orthorhombic AgCdInSb₂ (#36) (+1% biaxial strain in the (001) plane) was studied in PBE, where its longest center-to-vertex distance in the In coordination polyhedron equals 3.173 angstrom and its perpendicular strain ε⊥ along the (001) normal equals -1.030 %.

Within r2SCAN, full-Heusler Co₂FeSi (remark: doubtful) is found to have a density of states within about 0.2 eV of the Fermi energy of 0.189 states/eV per atom and a spin polarization around the Fermi energy of 50.32 %.

orthorhombic TiGaSb (#43) was studied in PBE+rVV10L, where its density of states within about 0.2 eV of the Fermi energy equals 0.386 states/eV per atom.

Within PBEsol, monoclinic NaCoZr₂F₁₁ (#12) (-1% uniaxial strain along [010]) (remark: doubtful) is found to have a strain energy per atom of 0.622 meV/atom.